Simulation summary

silver(I) phosphate (P-43m, no. 215)
functional: AM05
D(E) averaged from about 0.2 eV below to about 0.2 eV above EF: 0.084 states/eV per atom

Ti3Ta2AlC2 (P3m1)
functional: r2SCAN
D(E) averaged from about 0.2 eV below to about 0.2 eV above EF: 0.649 states/eV per atom

TaMoTiC₃ (P3m1, no. 156)
functional: r2SCAN
D(E) averaged from about 0.2 eV below to about 0.2 eV above EF: 0.388 states/eV per atom

MnCo2Ni (I-4m2)
functional: r2SCAN
D(E) averaged from about 0.2 eV below to about 0.2 eV above EF: 0.783 states/eV per atom
average vF: 3.138 10⁵ m/s
near-EF spin polarization: -61.50 %
maximum local spin moment: 3.525 Bohr magnetons

InAu₆Ba₂ (Fm-3m, no. 225)
functional: r2SCAN
remark: doubtful
D(E) averaged from about 0.2 eV below to about 0.2 eV above EF: 0.237 states/eV per atom

HfYSb (P4/nmm, no. 129)
functional: HSE06
D(E) averaged from about 0.2 eV below to about 0.2 eV above EF: 0.581 states/eV per atom

Sn₅Pt₂ (R-3m, no. 166)
functional: HSE06
D(E) averaged from about 0.2 eV below to about 0.2 eV above EF: 0.319 states/eV per atom
shear modulus (VRH average): 33.43 GPa
Hill-averaged Young's modulus: 89.11 GPa
second-order elastic constant C11: 136.0 GPa
second-order elastic constant C12: 68.74 GPa
second-order elastic constant C13: 64.37 GPa

Hf₃B₄ (Immm, no. 71), under 15 GPa pressure
functional: LDA
remark: doubtful: the average over energy may be far from the value at the Fermi level itself, and can even change the other way
D(E) averaged from about 0.2 eV below to about 0.2 eV above EF: 0.387 states/eV per atom